Calculated properties

bare Cu(111), reaction [C6H6N]* + Hf(MeCp)2Me2 → Me* + [C6H6N]Hf(MeCp)2Me (Hf(MeCp)2Me2 = dimethylbis(methylcyclopentadienyl)hafnium) at a full inhibitor layer of aniline (bound by aniline → C6H6N* + ½ H2; 5.4 per nm²), 1.48 nm² cell, gas at 10 Pa
functional: transition-state theory on optB88-vdW//r2SCAN+rVV10
remark: not checked against measurements; a surface atom is drawn up, over an unknown barrier; the separated products may be too high; with estimated vibrations
Arrhenius activation energy for desorption of the gaseous product at 250 °C: 1.39 eV
common logarithm of k_des in s⁻¹ for the volatile product at 250 °C: 5.6

hydroxylated monoclinic ZrO2(-111), with 4.5 bridging OH per nm², carrying the product of O-H* + RuCpEt(CO)2 → O-RuEt(CO)2* + CpH, reaction RuEt(CO)2* + H2 → RuH(CO)2* + C2H6, 1.33 nm² cell, gas at 10 Pa
functional: transition-state theory on r2SCAN+rVV10
remark: not checked against measurements; the reference surface relaxed to a lower form
Arrhenius activation energy for desorption of the gaseous product at 250 °C: 0.27 eV
log10 of the pre-exponential factor for product desorption in s⁻¹ at 250 °C: 14.3
common logarithm of k_des in s⁻¹ for the volatile product at 250 °C: 11.7

amorphous SiO2 with 4.1 OH per nm², reaction [C2H3O2]* + CoCp(CO)2 → [C2H3O2]Co(C5H5)(CO)* + CO (CoCp(CO)2 = dicarbonyl(cyclopentadienyl)cobalt) at a full inhibitor layer of acetic acid (bound by AcOH + OH* → C2H3O2* + H2O; 3.4 per nm²), 1.45 nm² cell, gas at 10 Pa
functional: transition-state theory on optB88-vdW//r2SCAN+rVV10
remark: not checked against measurements; one patch of a glass that a learned potential made; the slab has a lower form; with estimated vibrations
Arrhenius activation energy for desorption of the gaseous product at 250 °C: 0.38 eV
common logarithm of k_des in s⁻¹ for the volatile product at 250 °C: 11.2

W(110) (clean surface), reaction C5H7N2* + H2 → IMe + H* at a full inhibitor layer of 1,3-dimethylimidazol-2-ylidene (bound by IMe → C5H7N2* + ½ H2; 3.4 per nm²), 1.48 nm² cell, gas at 10 Pa
functional: transition-state theory on optB88-vdW//r2SCAN+rVV10
remark: r2SCAN+rVV10 missed its lab check on layers' densities and losses
Arrhenius activation energy for desorption of the gaseous product at 250 °C: 1.78 eV
common logarithm of k_des in s⁻¹ for the volatile product at 250 °C: 1.8

Cl/Si(100)-(2×1) at one Cl per dimer atom, reaction Ru(PhEt)(Et-chd) → Ru(PhEt)* + Et-chd (Ru(PhEt)(Et-chd) = (1-ethyl-1,4-cyclohexadiene)(ethylbenzene)ruthenium), 1.18 nm² cell, gas at 10 Pa
functional: transition-state theory on HSE06-D3(BJ)//r2SCAN+rVV10
remark: not checked against measurements
Arrhenius activation energy for desorption of the gaseous product at 250 °C: 0.47 eV
common logarithm of k_des in s⁻¹ for the volatile product at 250 °C: 12.0

a-Al2O3 with a surface OH coverage of 7.2 per nm², reaction O-H* + MoO2Cl2 → O-MoO2Cl* + HCl at a full inhibitor layer of butylsilane (bound by SiH3(nBu) + H* → SiC4H11* + H2; 2.7 per nm²), less one molecule per cell,, 1.11 nm² cell, gas at 10 Pa
functional: transition-state theory on r2SCAN+rVV10
remark: not checked against measurements; one patch of a glass that a learned potential made; the separated products may be too high; the slab has a lower form; with estimated vibrations
Arrhenius activation energy for desorption of the gaseous product at 400 °C: 0.46 eV
log10 of the pre-exponential factor for product desorption in s⁻¹ at 400 °C: 16.0
common logarithm of k_des in s⁻¹ for the volatile product at 400 °C: 12.6

bare Ru(0001), reaction C4H7O2* + H2O → nPrCOOH + OH* at a full inhibitor layer of butanoic acid (bound by nPrCOOH → C4H7O2* + ½ H2; 6.3 per nm²), 1.57 nm² cell, gas at 10 Pa
functional: transition-state theory on optB88-vdW//r2SCAN+rVV10
remark: r2SCAN+rVV10 missed its lab check on layers' densities and losses
Arrhenius activation energy for desorption of the gaseous product at 250 °C: 1.15 eV
common logarithm of k_des in s⁻¹ for the volatile product at 250 °C: 9.1

H/O/TiN(111) with a full O layer on the next-layer N sites and an H:O ratio of 1:3, H sitting on O, reaction C5H13O3Si* + H2O → C5H14O3Si + OH* at a full inhibitor layer of trimethoxy(propyl)silane (bound by Si(nPr)(OMe)3 + H* → SiC5H13O2* + CH4O; 1.8 per nm²), 1.62 nm² cell, gas at 10 Pa
functional: transition-state theory on r2SCAN+rVV10
remark: this method missed its lab check on layers' densities and losses
Arrhenius activation energy for desorption of the gaseous product at 250 °C: 1.52 eV
log10 of the pre-exponential factor for product desorption in s⁻¹ at 250 °C: 18.6
common logarithm of k_des in s⁻¹ for the volatile product at 250 °C: 3.9

AlN(0001), with NH2 on three in four of the top Al atoms and NH3 on the rest, carrying the product of N-H* + Ru(dmpd)2 → N-Ru(dmpd)* + Hdmpd, reaction Ru(dmpd)* + H2 → RuH* + Hdmpd, 1.00 nm² cell, gas at 10 Pa
functional: transition-state theory on HSE06-D3(BJ)//r2SCAN+rVV10
remark: not checked against measurements; a structure isn't fully relaxed; the polar slab has an unscreened field; the precursor's own reaction is doubtful; the reference surface relaxed to a lower form
Arrhenius activation energy for desorption of the gaseous product at 250 °C: 2.27 eV
common logarithm of k_des in s⁻¹ for the volatile product at 250 °C: -2.5

a-HfO2 with a surface OH coverage of 6.7 per nm², reaction O-H* + GeCl4 → O-GeCl3* + HCl, 1.19 nm² cell, gas at 10 Pa
functional: transition-state theory on rev-vdW-DF2//r2SCAN+rVV10
remark: not checked against measurements; one patch of a glass that a learned potential made
Arrhenius activation energy for desorption of the gaseous product at 250 °C: 0.22 eV
common logarithm of k_des in s⁻¹ for the volatile product at 250 °C: 12.4

a-Si3N4 surface bearing 4.3 NH2 groups and 4.3 NH groups per nm², reaction [C8H17O3P]H* + Hf(NMe2)4 → [C8H17O3P]Hf(NMe2)3* + HNMe2 (Hf(NMe2)4 = tetrakis(dimethylamido)hafnium) at a full inhibitor layer of octylphosphonic acid (bound by OctPO3H2 + NH2* → PC8H18O3* + NH3; 4.3 per nm²), less one molecule per cell,, 1.16 nm² cell, gas at 10 Pa
functional: transition-state theory on r2SCAN+rVV10
remark: not checked against measurements; its edge-sharing tetrahedra may be unusually reactive; one patch of a glass that a learned potential made; the reference layer relaxed to a lower form; the slab has a lower form; with estimated vibrations
Arrhenius activation energy for desorption of the gaseous product at 250 °C: 0.61 eV
log10 of the pre-exponential factor for product desorption in s⁻¹ at 250 °C: 18.1
common logarithm of k_des in s⁻¹ for the volatile product at 250 °C: 12.3

amorphous MoO3 slab with a surface OH density of 4.1 per nm², modeling the native oxide on molybdenum, reaction C6H6N* + H2 → aniline + H* at a full inhibitor layer of aniline (bound by aniline + OH* → C6H6N* + H2O; 2.7 per nm²), 1.46 nm² cell, gas at 10 Pa
functional: transition-state theory on rev-vdW-DF2//r2SCAN+rVV10
remark: r2SCAN+rVV10 missed its lab check on layers' densities and losses; a structure isn't fully relaxed; one patch of a glass that a learned potential made
Arrhenius activation energy for desorption of the gaseous product at 250 °C: 0.60 eV
common logarithm of k_des in s⁻¹ for the volatile product at 250 °C: 12.6